Calculated properties

C20H14MnS10 [P-1, #2] by HSE06 hybrid DFT (remark: doubtful: the gap is so narrow that the bands may be inverted) → hole effective mass (harmonic mean over directions) 1.036 mₑ
ZrNb2Ti3Ge2Si [Amm2, #38], -1.2% equibiaxial strain in (010) by DFT-LDA → mean density of states in a window of roughly ±0.2 eV centred on EF 0.377 states/eV per atom